{"formula": "VCu", "sg": "P4/nmm", "xc": "DFT (r2SCAN)", "V/N [Å³ per atom]": 12.6}
{"formula": "BaMoS3", "sg": "P321", "xc": "DFT (r2SCAN)", "V/N [Å³ per atom]": 28.0}
{"formula": "BaCuO2", "sg": "C2", "xc": "HSE06+D3", "V/N [Å³ per atom]": 17.5}
{"formula": "WNi", "sg": "I41/amd", "xc": "DFT (r2SCAN)", "V/N [Å³ per atom]": 13.3}
{"formula": "BiSb", "sg": "R-3m", "xc": "r²SCAN+D4", "V/N [Å³ per atom]": 34.6}
{"formula": "ZnGa2O2", "sg": "P21/c", "xc": "DFT (r2SCAN)", "V/N [Å³ per atom]": 14.3}
{"formula": "Sr5PtC2S2", "sg": "C2/m", "xc": "DFT (r2SCAN)", "V/N [Å³ per atom]": 28.2}
{"formula": "CrOsO4", "sg": "P21212", "xc": "DFT (r2SCAN)", "V/N [Å³ per atom]": 10.2}